DFT results

Calculations on CaGeF$_6$ in Fm$\bar{3}$m, No. 225 with PBEsol (remark: doubtful: two programs disagree under PBEsol) yield a lowest optical phonon at the zone centre (negative if imaginary) of -25.03 cm⁻¹.